Calculated properties

r2SCAN+rVV10 gives restructured clean β-Si$_{3}$N$_{4}$(0001) after a surface chlorine uptake of 9.3 atoms nm⁻² (lateral cell area of 1.50 nm²) (remark: a rebuilt layer, which a real surface needn't reach) a number of broken back bonds per cell of 11. r2SCAN+rVV10 gives HCl/m-WO$_{3}$(001) at a coverage of 3.7 HCl per nm², starting from the clean surface (lateral cell area of 1.08 nm²) a number of broken back bonds per cell of 0.